DFT results

According to r²SCAN+U+rVV10, a (100) slab of sodium lithium iron oxide (Na2Li3Fe5O10) (#59) has an ionization energy of 4.07 eV.

According to r²SCAN+rVV10, a (100) slab of Cu3S3Sb (#62) has an ionization energy of 5.16 eV.

According to r²SCAN+U+rVV10, a (001) slab of nickel molybdenum oxide (Ni2Mo3O11) (#2) has an ionization energy of 8.71 eV.

At the r2SCAN meta-GGA level, the (0001) surface of Ba3Ta6Si4O26 (P-62m) shows an ionization energy of 5.56 eV.

According to r2SCAN meta-GGA, a (110) slab of Ge2O6Ti (#15) has an ionization energy of 7.91 eV.

According to r²SCAN+rVV10, a (0001) slab of GeISbTe2 (#166) has an ionization energy of 5.29 eV.

At the r²SCAN+rVV10 level, a (010) slab of Cu2MgSiTe4 (#31) shows an ionization energy of 4.92 eV.

According to r²SCAN+rVV10, a (110) slab of lithium bismuth oxide (Li3BiO4) (#136) has an ionization energy of 6.44 eV.

According to r2SCAN meta-GGA, a (201) slab of Li4N6Si2Sr3 (#12) has an ionization energy of 2.47 eV.

According to r2SCAN meta-GGA, a (110) slab of La2O3S2Si (#87) has an ionization energy of 5.76 eV.

At the r2SCAN meta-GGA level, a (100) slab of BaSSe3Sn2Sr (#4) shows an ionization energy of 4.98 eV.

At the r2SCAN meta-GGA level, a (010) slab of monoclinic Ga2S3 (#9) shows an ionization energy of 6.32 eV.